Simulation summary

Q: What does rev-vdW-DF2 give for the dissociation step *CH3CH(CH3)NCHCO → *CH3CH(CH3)NCH + *CO on the (111) facet of Ni?
A: The C···C distance in the TS, breaking bond is 1.67 Å, the ν_imag of the transition state (magnitude, slab frozen) is 364 cm^-1, the transition-state net Bader charge of the adsorbate is -0.64 e and the ZPE correction to E_a,fwd is -0.05 eV.

Task: estimate the r²SCAN+rVV10 result for a free-standing (111) film of 2 cation layers cut from monoclinic (P21/c) HfO2 (bare) (remark: not checked against measurements).
Answer: mean Bader charge of the cations in cation layer 1, counted inward from the surface and averaged over the two faces 2.62 e

Task: estimate the DFT (PBEsol) result for SnAu2Sc2 in P4/mbm (relaxed using the r2SCAN functional).
Answer: (ρ₀λ)_a, constant mean free path 39.7 ×10⁻¹⁶ Ω m², product of bulk resistivity and electron mean free path for current along c, with constant mean free path 8.81 ×10⁻¹⁶ Ω m² and resistivity-mean free path product ρλ in the constant-λ approximation (from the orientationally averaged conductivity) 18.3 ×10⁻¹⁶ Ω m²

Task: estimate the LC-ωPBE-D3(BJ)/SMD//B3LYP-D4 result for SiF3–CH3 + HF2⁻(aq) (Si–C cleavage, low-k SiCOH cluster model) (1 further explicit water, etchant at 1 mol/L, associative path) (remark: this method missed its lab check; B3LYP-D4 and ωB97M-V disagree, so the saddle may be misplaced; with so few waters the separated reactants lie too high, so the etchant seems too reactive).
Answer: ΔG‡ at 25 °C (maximum rise in G from the reactants or any prior minimum) 132.1 kJ mol⁻¹ and decadic logarithm of the Eyring–Polanyi rate per bond in s⁻¹ at 25 °C with etchant at 1 mol dm⁻³ -10.3

Q: What does DFT (r2SCAN) give for the F-H pair (F_{i}–H_{i}) in fluorite CaF2 (lowest-energy configuration for each charge state) (remark: not checked against measurements)?
A: The relaxation volume for q = +1, E_F at the VBM is 13.6 Å³ and the relaxation volume ΔV_rel of the +1 charge state, Fermi energy at the conduction band edge is 24.4 Å³.

Task: estimate the CCSD(T)//PBE0-D3(BJ) result for the gas-phase reaction Rh(Me-amd)(cod) + H2 → RhH(cod) + HMe-amd (Me-amd: N,N'-dimethylacetamidinato, cod: 1,5-cyclooctadiene) (remark: not checked against measurements; the saddle lies below the separated products; oxidative addition wasn't searched).
Answer: Δ‡H (one step, 298 K, from separated reactants) 74.3 kJ mol⁻¹

Task: estimate the r²SCAN+rVV10 result for polar o-Hf0.5Zr0.5O2 with 6.25% of the cations replaced by Y and 1.56% of the O sites left vacant as compensation (film orientation (001), +3% biaxial strain, Hf15Zr15Y2O63 simulation cell, one quasi-random structure) (remark: not checked against measurements).
Answer: calculated electronic band gap (counting any defect levels) 3.78 eV

Task: estimate the r²SCAN + Boltzmann transport with a constant relaxation time result for Ru2CsAs2 in I4/mmm (relaxed using the r2SCAN functional) (remark: this method missed its lab check on Hall coefficients for a constant mean free path; so anisotropic that a polycrystal's value can lie far from the mean).
Answer: ordinary Hall effect (OHE) coefficient in a weak a-axis magnetic field at 295 K (negative for electrons) 1.17 ×10⁻¹⁰ m³/C, low-field ordinary Hall coefficient R_H at 295 K for B ∥ c 3.06 ×10⁻¹⁰ m³/C and low-field ordinary Hall constant at 295 K, averaged over field directions (positive if hole-like) 1.80 ×10⁻¹⁰ m³/C

Task: estimate the LAK on r²SCAN geometries result for a Ga atom (bonded to 4 O; 2.80 Å from the defect) at interstitial H (charge -1; as a hydroxyl; nearest metals In at 2.6 Å, In at 2.6 Å, In at 2.7 Å, Ga at 2.8 Å and In at 2.8 Å) in a-In–Ga–Zn–O with cation ratio In:Ga:Zn = 2:2:1 (remark: such values missed their lab check; a learned potential made the glass; it may ionize in a larger cell; metals trap two of the electrons, and in HSE06 such forms are almost never as stable as charge +1).
Answer: ⁷¹Ga C_Q -14.2 MHz

Q: What does ωB97X-D3(BJ) give for the reactant complex of the gas-phase abstraction MoI4 + SiH3 → MoI3 + SiH3I (quartet)?
A: The molar entropy at 298 K and 1 bar referenced to the isolated reactants is -154.9 J/(mol K), the Mo–Si bond length (additional bond between the reactants) is 2.72 Å, the bond order (Mayer) of the additional Mo···Si bonding interaction between the reactants is 0.48, the I–Si bond length (additional bond between the reactants) is 3.17 Å, the bond order (Mayer) of the additional I···Si bonding interaction between the reactants is 0.15 and the q_Hirshfeld (first reactant fragment) is 0.05 e.

Q: What does LAK give for N_i in the Mo(110)/a-SiO2/Mo(110) stack with 1.8 excess O per nm² (interface 1, outermost electrode plane, sheet density 8.9×10¹³ cm⁻²) (remark: one site in one model; includes a wider rearrangement of the stack; only its sign was checked against measurements)?
A: The Δφ_bn (positive if EWF rises) is -0.13 eV.

Task: estimate the harmonic transition-state theory on RPBE//rev-vdW-DF2 result for TaNCl4_ad → TaCl4_ad + N_ad on TaN(10-11) (ε phase, N termination) (remark: the barrier may be far too high, as the path may not begin at the reactant's lowest pose; only an estimate, as no saddle converged).
Answer: log10(k_f/s⁻¹) at 200 °C 2.0, log10(k_f/s⁻¹) at 300 °C 3.7, log10(k_f/s⁻¹) at 400 °C 4.9 and common logarithm of the rate constant of the back reaction in s⁻¹ per site, at 300 °C and unit coverages -1.0